Compound & System & Method & Remark & Result \\
\hline
non-crystalline SiO$_{2}$ with 4.1 surface OH groups per square nanometer & tetrakis(dimethylamido)hafnium adsorbed on a full inhibitor layer of butyltrihydroxysilane (bound by Si(nBu)(OH)3 + H* → SiC4H11O2* + H2O; 2.8 per nm²), 1.45 nm² surface unit cell & HSE06-D3(BJ)//r2SCAN+rVV10 & not checked against measurements; one patch of a glass that a learned potential made; the slab has a lower form & molecular ΔE$_{ads}$ (negative for binding) -1.29 eV \\
abstraction WCl$_{5}$(g) + CH$_{3}$(g) → WCl$_{4}$(g) + CH$_{3}$Cl(g) & - & PW6B95-D3(BJ)//ωB97X-D3(BJ) & the same calculation in ωB97M-V missed its lab check on activation energies; strong spin-orbit coupling is left out & activation enthalpy at 298 K relative to the separated reactants on the triplet surface -3.0 kJ/mol \\
gas-phase reaction e + SeOF$_{4}$ → SeOF$_{3}$ + F⁺ + 2e & - & CCSD(T)//ωB97X-D3(BJ) & not checked against measurements & thermodynamic threshold (T = 0 K) 20.60 eV \\
H$_{2}$O$_{2}$ on the fully Si–H terminated 4H-SiC(0001) surface & adsorbed as the whole molecule, 1.02 per square nanometre & rev-vdW-DF2//r2SCAN+rVV10 & not checked against measurements; at best metastable, as a reacted form is lower in r2SCAN+rVV10 & ΔE$_{ads}$ (negative means binding) -0.15 eV \\